Computed values

gaseous RhCl(OH), name: chloro(hydroxo)rhodium; binary-encounter-Bethe (BEB) theory on G0W0 levels//ωB97X-D3(BJ) (remark: not checked against measurements); total ionization cross section at an incident electron energy of 70 eV: 11.4 Å²; total ionization cross section at an incident electron energy of 100 eV: 11.2 Å²; total ionization cross section at an incident electron energy of 200 eV: 9.21 Å²; total ionization cross section at an incident electron energy of 500 eV: 5.57 Å²; total ionization cross section at an incident electron energy of 1000 eV: 3.42 Å²
gaseous PtCl2(PMe3), name: dichloro(trimethylphosphine)platinum; binary-encounter-Bethe (BEB) theory on Hartree-Fock orbitals with an ωB97M-V threshold (remark: not checked against measurements); total ionization cross section at an incident electron energy of 70 eV: 23.6 Å²; total ionization cross section at an incident electron energy of 100 eV: 22.9 Å²; total ionization cross section at an incident electron energy of 200 eV: 18.1 Å²; total ionization cross section at an incident electron energy of 500 eV: 10.6 Å²; total ionization cross section at an incident electron energy of 1000 eV: 6.41 Å²
gaseous Si(NEt2)(OMe)3, name: (diethylamino)trimethoxysilane; binary-encounter-Bethe (BEB) theory on G0W0 levels//ωB97X-D3(BJ) (remark: not checked against measurements); total ionization cross section at an incident electron energy of 70 eV: 31.2 Å²; total ionization cross section at an incident electron energy of 100 eV: 30.7 Å²; total ionization cross section at an incident electron energy of 200 eV: 24.8 Å²; total ionization cross section at an incident electron energy of 500 eV: 14.7 Å²; total ionization cross section at an incident electron energy of 1000 eV: 8.96 Å²
gaseous BBr3(SMe2), name: tribromo(dimethyl sulfide)boron; binary-encounter-Bethe (BEB) theory on G0W0 levels//ωB97X-D3(BJ) (remark: not checked against measurements); total ionization cross section at an incident electron energy of 70 eV: 25.2 Å²; total ionization cross section at an incident electron energy of 100 eV: 23.7 Å²; total ionization cross section at an incident electron energy of 200 eV: 17.8 Å²; total ionization cross section at an incident electron energy of 500 eV: 9.99 Å²; total ionization cross section at an incident electron energy of 1000 eV: 5.95 Å²